Calculated properties

r2SCAN run on H interstitial in an amorphous In-Hf mixed oxide (In:Hf = 5:1 by moles of metal), charge: +1, species: hydroxyl, metal neighbors of O: In 2.19 Å, Hf 2.23 Å, In 2.28 Å, H to next O: 1.89 Å (remark: a learned potential made the glass; this method's wavenumbers just missed their lab check) finished: harmonic wavenumber of the O–H stretching mode = 3410 1/cm, O–H bond distance = 0.981 Å, net Bader charge of H = 0.61 e
RPBE//rev-vdW-DF2 run on Rh(CO)4 on the (111) surface of rhodium precovered with 6.0 CO species per nm², lateral cell area: 1.01 nm² (remark: the same calculation in rev-vdW-DF2 missed its lab check on clean surfaces; a ligand is bound by another atom than usual; the layer rearranges into a higher form than its reference, and a lower one may exist) finished: ΔEf [Rh(s), CH4(g), H2O(g), H2(g) reference] = 7.30 eV, adsorption energy difference from the bare surface (positive if weaker) = 1.07 eV
r2SCAN+rVV10 run on unsupported 6-cation-layer HfO2 (001) slab cleaved from the tetragonal P42/nmc phase, indexed in a 3.6 × 3.6 × 5.2 Å basis, double-sided H2O adsorption, 4 per side per 25 Å² cell (remark: not checked against measurements; it may have no barrier to the lower form; some molecules are loosely bound and turn easily; sensitive to the arrangement of H; only metastable) finished: absolute vacuum-level difference between the two surfaces = 0.01 eV
rev-vdW-DF2 run on SiH2I on Ni/Si-terminated NiSi(111) with preadsorbed acac (1.9 nm⁻²), 1.54 nm² cell, acac: acetylacetonate (remark: this method missed its lab check on clean surfaces; the clean surface's cell may differ in width) finished: adsorption energy difference from the bare surface (positive if weaker) = 0.22 eV
r2SCAN molecular dynamics run on initially clean a-InGaZnO4 carrying 3.4 HF per square nanometre, recoil ejection of InF from the surface, one trajectory at 0 K in a 1.16 nm² cell, InF recoiling as a unit along the outward normal with 13.99 eV, with 4 In-O bonds to the surface and In 1.92 Å under the highest atom, departing fragment: kicked atoms with clinging ligands, less any broken away (remark: a learned potential made the glass) finished: local magnetic moment of the ejected fragment (atomic spheres) at 11.8 fs = 0.00 μB, local magnetic moment of the ejected fragment (atomic spheres) at 23.8 fs = 0.00 μB, local magnetic moment of the ejected fragment (atomic spheres) at 37.3 fs = 0.00 μB, local magnetic moment of the ejected fragment (atomic spheres) at 53.8 fs = 0.00 μB, local magnetic moment of the ejected fragment (atomic spheres) at 70.3 fs = 0.19 μB, local magnetic moment of the ejected fragment (atomic spheres) at 92.8 fs = 0.30 μB
ωB97X-D3(BJ) run on Ta(OH)3F2 + H2O → Ta(OH)4F + HF (gas-phase protonolysis) finished: r(Ta–O) for the bond formed in the first product = 1.91 Å, Mayer bond order of the new Ta-O bond in the first product = 1.13, Hirshfeld atomic charge of tantalum in product 1 = 0.90 e, interatomic distance R(H-F) of the newly created bond in the second product = 0.93 Å, second-product Mayer bond order for the newly created H–F bond = 0.97
r2SCAN run on initially bare Al(111), then modified (added H: 7.3 per nm²), recoil ejection of AlH from the surface, kick along the outward normal to the group AlH as a whole, which has 2 Al-Al and 3 Al-H bonds to the surface and whose Al lies 1.58 Å below the highest atom, 0.83 nm² cell at 0 K finished: average net atomic charge (Bader) per H atom bonded to it before the recoil is applied = -0.82 e
r2SCAN run on HfN in Fm-3m, Cd migration by the vacancy mechanism, on N's site, paired with a vacancy of N finished: QTAIM charge of Cd in the ground-state configuration = -1.43 e, Cd magnetic moment in the lowest-energy configuration = 0 μB, defect-induced volume change upon relaxation, lowest-energy state = 18.1 Å3, shortest Cd-Hf distance in the lowest-energy state = 2.50 Å, shortest Cd-N distance in the lowest-energy state = 3.22 Å
HSE06 on r2SCAN geometries run on amorphous gallium zinc oxide with an atomic Ga:Zn ratio of 1:2, O atom (bonded to 1 Ga and 3 Zn at 1.84 to 2.09 Å) (the lower in coupling of 2 such), pristine, quenched model 3 (remark: such values missed their lab check; a learned potential made the glass; the sign means little, as η is near 1) finished: ¹⁷O NMR quadrupolar coupling parameter C_Q = 2.22 MHz
HSE06 on r2SCAN geometries run on amorphous gallium zinc oxide with an atomic Ga:Zn ratio of 5:1, O atom (bonded to 3 Ga; 3.04 Å from the defect) at an O vacancy with two H 2.7 and 4.2 Å away (charge +2; as one H on metal and a hydroxyl; the missing O was bonded to 3 Ga; the metals nearest to the vacant site are Ga at 2.0 Å, Ga at 2.1 Å, Ga at 2.4 Å, Ga at 2.8 Å and Ga at 3.4 Å) (remark: such values missed their lab check; a learned potential made the glass) finished: ¹⁷O NMR quadrupolar coupling parameter C_Q = 6.42 MHz
LDA run on rock salt GaN with Sr on 4.17% of the cation sites and Hf on 4.17% of the cation sites, stress-free, one quasi-random Ga44Sr2Hf2N48 cell (remark: not checked against measurements) finished: unit-cell parameter a = 4.252 Å
r2SCAN+rVV10 run on zinc-blende InAs in F-43m, cubic, cobalt interstitial defect finished: Q_Bader(Co), q = +2 = 0.53 e, Q_Bader(Co), q = +1 = 0.33 e
RPBE//rev-vdW-DF2 run on the reaction SiH2Cl2* → SiH2Cl* + Cl* on Co/Si-terminated CoSi(100) precovered with 1.9 (Cp) per nm², 1.56 nm² cell (remark: not checked against measurements) finished: ΔE of reaction with adsorbates at infinite separation = -0.02 eV
ωB97X-D3(BJ) run on gaseous Sb(SiMe3)Cl2, name: dichloro(trimethylsilyl)antimony finished: antimony–silicon distance = 2.559 Å, center–ligand internuclear distance R(Sb–Cl) = 2.352 Å, bond angle ∠(Cl–Sb–Cl) = 99 °, smallest angle between Sb–Cl and Sb–Si bonds at the same Sb atom = 91 °, maximum Cl-Sb-Si angle = 92 °
r2SCAN run on oxygen migration along a Σ5 [001](210) symmetric tilt grain boundary of bcc-Nb (remark: this method missed its lab check) finished: relative energy of substitutional O, referenced to the most stable O state there = 1.31 eV, energy of interstitial O above the most favourable O configuration there = 0.00 eV
r2SCAN run on GaAs in F-43m, Au on Ga's site at the As core of the 30° Shockley partial, Burgers vector 1/6⟨112⟩, line along ⟨110⟩, glide plane (111), core structure: glide set, with its core atoms paired along the line, one defect per 16.0 Å of line finished: dNN(Au) at the dislocation core, q = -1 = 2.52 Å, q_Löwdin(Au) at the dislocation core, defect charge q = -1 = 0.65 e, Hirshfeld moment on the Au atom at the dislocation core (q = -1) = 0.21 μB, distance r from the core center, most stable site, charge state -1 = 2.3 Å, excess Voronoi volume of its most stable site in the clean dislocation core, for charge state -1 = 8.0 %
ωB97X-D3(BJ) run on transition state of the gas-phase oxidative addition Rh(Me-amd)(CO) + HF → RhH(Me-amd)F(CO), singlet path; Me-amd: N,N'-dimethylacetamidinate finished: absolute frequency of the imaginary mode = 1046 1/cm, Hirshfeld group charge Q of the atoms originating from the first reactant = 0.24 e
ωB97X-D3(BJ) run on transition state of the gas-phase reaction Mo(cyclo[CH2CHCHCHCHCHCH])(CO)2 + Si(NH2)(OSiH3)3 → MoH(NHSi(OSiH3)3)(cyclo[CH2CHCHCHCHCHCH])(CO)2, singlet path; second reactant: a molecular model of an amino group on oxide; surface modeled: silicon oxynitride finished: breaking H–N bond length = 1.59 Å, order of the breaking hydrogen-nitrogen bond from Mayer analysis = 0.13, distance between the Mo and H atoms of the bond being made = 1.69 Å, Mayer's bond order for the nascent molybdenum-hydrogen bond = 0.54, distance between the Mo and N atoms of the bond being made = 2.18 Å, Mayer's bond order for the nascent molybdenum-nitrogen bond = 0.47
r2SCAN run on amorphous mixed oxide of indium, gallium and zinc in the atomic proportions 3:1:1, Zn atom (bonded to 4 O; 2.54 Å from the defect) at interstitial H (charge -1; as a hydroxyl; nearest metals Zn at 2.5 Å, Ga at 2.7 Å, In at 2.7 Å, Zn at 2.7 Å and In at 2.9 Å) (remark: such values missed their lab check; a learned potential made the glass; it may ionize in a larger cell; metals trap two of the electrons, and in HSE06 such forms are almost never as stable as charge +1) finished: C_Q(⁶⁷Zn) = -9.4 MHz, ηQ = 0.50
PBE0-D3(BJ) on r2SCAN+rVV10 geometries run on a-In2O3, one He atom, lowest-energy site in one cell, centered 2.28 Å from the nearest atom of the pristine glass, shortest contact He–In 2.36 Å (remark: not checked against measurements; a learned potential made the glass) finished: dissolution energy (referenced to the free gas, negative if favorable) = 0.45 eV
r2SCAN run on polar orthorhombic (Pca21) ZrO2 with Ga on 3.12% of the cation sites and V on 3.12% of the cation sites, stress-free, one quasi-random Zr30GaVO64 cell, uniform polarization reversal with oxygen crossing the cation planes, through Pbcm (remark: the same calculation in r2SCAN+rVV10 missed its lab check; real films switch at far lower fields) finished: Ec,int from the path's maximum slope, forward direction = 12.7 MV/cm, intrinsic coercive field from the maximum slope of the switching path, backward = 13.3 MV/cm
CCSD(T)//ωB97X-D3(BJ) run on gas-phase dissociation Ru(allyl)Cl(CO) → Ru(allyl)Cl + CO (remark: not checked against measurements; some of this molecule's thresholds have a large triples correction) finished: energy required to break the bond at T = 0 K = 2.09 eV
LAK on r2SCAN geometries run on amorphous indium gallium oxide with an atomic In:Ga ratio of 2:1, O atom (bonded to 2 In and 1 Ga; 2.53 Å from the defect) at an O vacancy (charge 0; the missing O was bonded to 4 In; nearest metals In at 1.8 Å, In at 2.1 Å, In at 2.3 Å, In at 2.7 Å and Ga at 3.7 Å) (remark: such values missed their lab check; a learned potential made the glass) finished: ¹⁷O NMR quadrupolar coupling parameter C_Q = 4.50 MHz
HSE06 run on zircon-type HfSiO4, complex of a lanthanum-for-hafnium substitution and a silicon-on-hafnium antisite defect, charge -2, spin 1/2, about C1 symmetry, nucleus: O with 2 Si at 1.64 to 1.77 Å and 1 La at 2.41 Å, 1.77 Å from the atom with the most spin finished: isotropic hyperfine interaction with the oxygen-17 nucleus = -46.0 MHz, A_dip(¹⁷O) (A∥ = A_iso + 2A_dip) = -8.99 MHz, e²qQ/h for ¹⁷O = -5.05 MHz, quadrupolar asymmetry parameter ηQ = 0.41, ∫(ρ↑ − ρ↓) dV over the atom's Voronoi cell = 0.056 electrons, atomic s spin population ρs (PAW sphere) = 0.005 electrons